Simulation summary

Task: estimate the DFT (LDA) result for a parallel-aligned MoS2 bilayer with the top layer shifted halfway from AbA BcB to AbA CaC stacking (out-of-plane pressure of 4 GPa, stacking labeled bottom to top, anions in uppercase) (remark: not checked against measurements).
Answer: H − H(AbA BcB) 46.56 meV per unit cell and interlayer separation measured between the facing planes of atoms 2.713 Å